Simulation summary

optPBE-vdW run on NaCl-type uranium monoantimonide, neutral U antisite on the Sb site, supercell of 32 atoms, under antimony-rich conditions (remark: doubtful: it includes the strain energy of another functional's geometry) finished: ΔEf = 2.1 eV
DFT-LDA run on Zn7Al intermetallic [Fm-3m], neutral Zn vacancy (next to 12 Zn), supercell of 32 atoms, under aluminum-rich conditions (remark: doubtful: it includes the strain energy of another functional's geometry) finished: ΔEf = 0.6 eV
DFT (PBEsol) run on Ti4Pt3 intermetallic [R-3], neutral Ti vacancy (site 2 of 3), supercell of 28 atoms, under titanium-rich conditions finished: ΔEf = 1.9 eV
HSE06 hybrid DFT run on TaRh2 intermetallic [P63/mmc], neutral Ta vacancy, supercell of 36 atoms, under rhodium-rich conditions (remark: doubtful: it includes the strain energy of another functional's geometry) finished: ΔEf = -1.2 eV
rVV10 run on In2Ga2Se3Te [Pm], neutral Ga vacancy (site 4 of 4), relative to the pure elements, supercell of 32 atoms finished: ΔEf = 1.7 eV
r2SCAN meta-GGA run on UB2C [Pmma], neutral C-on-B antisite, 32-atom cell, from the pure elements finished: ΔEf = 1.2 eV
WC run on Mg14AgIn [P4/mmm], neutral Mg vacancy (site 5 of 5), 32-atom cell, from the pure elements (remark: doubtful: it includes the strain energy of another functional's geometry) finished: ΔEf = 0.9 eV
HSE06 hybrid DFT run on In2Ga4AlSb7 (indium gallium aluminum antimonide) [Imm2], neutral Sb vacancy (next to 1 Al and 3 Ga), relative to the pure elements, supercell of 28 atoms (remark: doubtful: it includes the strain energy of another functional's geometry) finished: ΔEf = 3.4 eV
MACE-MPA-0 (machine-learned potential) run on HfTiNi2Si8 (hafnium titanium nickel silicide) [P1], neutral Si vacancy (site 1 of 8), relative to the pure elements, supercell of 36 atoms (remark: doubtful: a label or description may not fit the structure that was computed) finished: ΔEf = 0.4 eV
WC run on RuAsO4 [I41md], neutral Ru vacancy, relative to the pure elements, supercell of 24 atoms (remark: doubtful: it includes the strain energy of another functional's geometry) finished: ΔEf = 3.1 eV
OFR2 run on CdHg2S3 (cadmium mercury sulfide) [C2], neutral S vacancy (3-fold site), relative to the pure elements, supercell of 24 atoms (remark: doubtful: it includes the strain energy of another functional's geometry) finished: ΔEf = 1.5 eV
r2SCAN meta-GGA run on Ba2CoAgN (barium cobalt silver nitride) [P4/mmm], neutral Ag vacancy, relative to the pure elements, supercell of 30 atoms finished: ΔEf = 0.3 eV
HSE06 hybrid DFT run on LaCuPdSb2 (lanthanum copper palladium antimonide) [P4/nmm], neutral Cu antisite on the Sb site (4-fold site), relative to the pure elements, supercell of 40 atoms (remark: doubtful: it includes the strain energy of another functional's geometry) finished: ΔEf = 0.4 eV
HSE06 hybrid DFT run on GaAlNP [Cm], neutral N vacancy (site 1 of 3), relative to the pure elements, supercell of 36 atoms (remark: doubtful: it includes the strain energy of another functional's geometry) finished: ΔEf = 3.9 eV
PET-OMAD-S (machine-learned potential) run on YHf5N6 (yttrium hafnium nitride) [C2/m], neutral interstitial N, relative to the pure elements, supercell of 36 atoms finished: ΔEf = 3.1 eV
SevenNet-0 (machine-learned potential) run on SrLa2InN (strontium lanthanum indium nitride) [P4/mmm], neutral Sr vacancy, relative to the pure elements, supercell of 30 atoms finished: ΔEf = 1.3 eV
HSE06 hybrid DFT run on Tl3SCl [C2/m], neutral Tl vacancy (next to 3 Cl and 1 S), relative to the pure elements, supercell of 30 atoms (remark: doubtful: it includes the strain energy of another functional's geometry) finished: ΔEf = 0.8 eV
r²SCAN+D3(BJ) run on HfTiPtS6 [P3m1], neutral Hf-on-Pt antisite, 36-atom cell, from the pure elements finished: ΔEf = -3.2 eV
HSE06 hybrid DFT run on Y8As3PS4 [R-3m], neutral As antisite on the S site (site 1 of 2), relative to the pure elements, supercell of 32 atoms (remark: doubtful: it includes the strain energy of another functional's geometry) finished: ΔEf = 0.7 eV
MS-PBEl run on Ba2MgAl3Ge4 [P-4m2], neutral Ge vacancy (site 2 of 3), 30-atom cell, from the pure elements (remark: doubtful: it includes the strain energy of another functional's geometry) finished: ΔEf = 0.8 eV
PET-OMat-S (machine-learned potential) run on LaAu4Ga3 intermetallic [P4/mmm], neutral interstitial Au, relative to the pure elements, supercell of 32 atoms finished: ΔEf = 0.1 eV
r2SCAN meta-GGA run on Y8Ge5S [I-4], neutral Ge vacancy (site 2 of 2), relative to the pure elements, supercell of 28 atoms finished: ΔEf = 3.3 eV
MACE-MPA-0+D3(BJ) (machine-learned potential) run on BaAg2GeS4 [I222], neutral Ag antisite on the Ba site, relative to the pure elements, supercell of 32 atoms finished: ΔEf = 5.4 eV
DFT (PBEsol) run on Ti2NbB4 (titanium niobium boride) [Immm], neutral Ti vacancy, relative to the pure elements, supercell of 35 atoms finished: ΔEf = 5.2 eV